gaseous Mo(CO)2(NO)⁻, singlet, anion of: dicarbonyl(nitrosyl)molybdenum by B2GP-PLYP-D3(BJ)//ωB97X-D3(BJ) → E_el(S = 1) − E_el(S = 0) 0.98 eV
gaseous MoClBr4⁺, singlet, cation of: tetrabromochloromolybdenum by PBE0-D3(BJ)//ωB97X-D3(BJ) (remark: a ground state's spin is unsure) → E_el(S = 1) − E_el(S = 0) 0.26 eV